Calculated properties

Formula; Symmetry; System; Functional; Remark; Result
Al2NbTa2; -; (100) slab, about 14 Å thick (on the ordered crystal's own axes), with Ga for the outermost Al; HSE06 hybrid DFT; -; near-Fermi-level density of states (DOS, window half-width ≈ 0.2 eV) 0.447 states/eV per atom
γ′-AlCu3; -; -; r2SCAN meta-GGA; -; "a-axis length 4.193 Å; lattice constant b 5.125 Å; cell length c 4.488 Å; ρ 7.493 g/cm3; mean NN distance 2.558 Å; average bond length from Al to its 12 closest atoms 2.575 Å"
AlCoMn2; F-43m; Ge at the Mn position (Ge_Mn) (next to 4 Co and 4 Mn), 1 in 16; HSE06 hybrid DFT; doubtful: the moment doesn't fit the electron count, so bands are partly filled on this k-mesh; "calculated energy separation between the highest filled and lowest empty states 0.000 eV; net μ_spin per cell 65.25 μB; largest local magnetic moment (spin contribution) 3.825 μB"
As3LaSb3Y5; Cm; -; r2SCAN meta-GGA; -; mean atomic volume 28.2 Å³/atom
NiPt6Zn2; Fmmm; neutral Pt-site vacancy (V_Pt) (next to 2 Ni, 8 Pt and 2 Zn), 27-atom cell; HSE06 hybrid DFT; doubtful: the cells may be in different spin or electronic states, so their differences needn't come from the stated change; "near-Fermi-level density of states (DOS, window half-width ≈ 0.4 eV) 0.353 states/eV per atom; net μ_spin per cell 4.976 μB"
Al5Rh4Ta; P4/mmm; Zn at the Al position (Zn_Al) (site 1 of 3), 1 in 20; r²SCAN+rVV10; -; substitution energy E_sub 0.95 eV
δ-O3SiSr; -; Se at the O position (Se_O) (site 7 of 9), 1 in 18; r2SCAN meta-GGA; -; substitution energy E_sub 4.81 eV
Ag4Se4Ti; I-42m; -; r2SCAN meta-GGA; -; "a-axis length 6.221 Å; cell length c 11.59 Å"
(11-20)-oriented CoNiPtSi3 surface; R3m; 3.7 Å film; r2SCAN meta-GGA; doubtful: the cells may differ in a second way, such as a distortion that only some of them made, so their differences needn't come from the stated change; distance between the top and bottom atomic planes of the slab 2.629 Å
Ni2AuCuSn4; P-3m1; (10-10) surface, 10.5 Å film; GGA-PBEsol; -; workfunction 4.42 eV
Pd5SnSi; P4/mmm; neutral Sn vacancy, 28-atom cell; HISS; -; near-Fermi-level density of states (DOS, window half-width ≈ 0.4 eV) 0.227 states/eV per atom
FeKMo2O8; P-3m1; neutral K self-interstitial (K_i), 36-atom cell; PBEsol+DMFT; -; "largest local d moment surviving at long times in the paramagnet 4.651 μB; largest instantaneous d-shell magnetic moment 4.687 μB"
Re3S4TaTe4; R3m; Sb at the Ta position (Sb_Ta), 1 in 4; MS-PBEl; doubtful: it includes the strain energy of another functional's geometry; substitution energy E_sub 2.74 eV
As3In7P3Sb; Imm2; neutral In-site vacancy (V_In) (site 5 of 7), 28-atom cell, from the pure elements; r2SCAN meta-GGA; -; formation energy E_f 4.38 eV
Cs2Rb2SSe4Te; Cm; -; r2SCAN meta-GGA; -; mean atomic volume 37.6 Å³/atom
PtPd5; P-6m2; (11-20) surface, 8.2 Å film; HSE06 hybrid DFT; -; workfunction 4.88 eV
CsH5K4; C2/m; -; HSE06 hybrid DFT; -; calculated minimum direct energy gap 3.994 eV
As2Ge2Te5; P-3m1; Cl at the Te position (Cl_Te) (next to 3 As), 20% Cl; r²SCAN+rVV10; -; "a-axis length 4.155 Å; cell length c 16.30 Å; volumetric strain based on volume per atom -1.541 %"
Sc2S; P4/nmm; neutral Sc vacancy (5-fold site), 24-atom cell, S-rich; r2SCAN meta-GGA; -; formation energy E_f -0.30 eV
C2Ge5Si9; Pmm2; As at the Ge position (As_Ge) (next to 1 C), 1 in 20; PET-OMat-S (machine-learned potential); -; substitution energy E_sub 0.35 eV
(001)-oriented AgGaOS surface; P21/c; 14.6 Å film; HSE06 hybrid DFT; -; calculated minimum direct energy gap 2.648 eV
Cd4SSe3; Amm2; neutral S-on-Se antisite (site 1 of 2), 32-atom cell, from the pure elements; GGA-PBEsol; -; formation energy E_f -0.13 eV
Hf2N6NbZr3; P4mm; C at the N position (C_N) (next to 1 Hf and 5 Zr), 16.7% C; r2SCAN meta-GGA; -; near-Fermi-level density of states (DOS, window half-width ≈ 0.4 eV) 0.278 states/eV per atom
S2Se3TeZr3; -; neutral Zr-site vacancy (V_Zr) (next to 1 S, 4 Se and 1 Te) in a sheet, 27-atom cell, from the pure elements; GGA-PBEsol; -; formation energy E_f 5.01 eV
AsSn2Te; R-3m; I at the Te position (I_Te), 1 in 7; PET-MAD-S 1.6 (machine-learned potential); -; substitution energy E_sub -0.27 eV
(11-20)-oriented BaGaZn surface; P63/mmc; 8.7 Å film; GGA-PBEsol; -; near-Fermi-level density of states (DOS, window half-width ≈ 0.2 eV) 1.131 states/eV per atom
rocksalt AsIn; -; Bi at the In position (Bi_In), 1 in 16; HSE06 hybrid DFT; -; near-Fermi-level density of states (DOS, window half-width ≈ 0.4 eV) 0.430 states/eV per atom
La2Ir4CuSi3; P-4m2; neutral O interstitial, 30-atom cell, from the pure elements; GGA-PBEsol; -; formation energy E_f -2.04 eV
Bi2Ca2O7; Imma; -; r2SCAN meta-GGA; doubtful; hole effective mass mh* harmonically averaged over directions 2.124 m_e
Al5Ru; I4/mcm; neutral Al self-interstitial (Al_i), 24-atom cell; PBEsol+DMFT; -; "largest local d moment surviving at long times in the paramagnet 0.036 μB; largest instantaneous d-shell magnetic moment 1.353 μB"
As2Rh2Sr; P21/c; Y at the Sr position (Y_Sr), 1 in 8; GGA-PBEsol; -; near-Fermi-level density of states (DOS, window half-width ≈ 0.4 eV) 0.468 states/eV per atom
(0001)-oriented Mo3Ta4 surface; R-3m; 19.6 Å film; WC; -; near-Fermi-level density of states (DOS, window half-width ≈ 0.2 eV) 0.781 states/eV per atom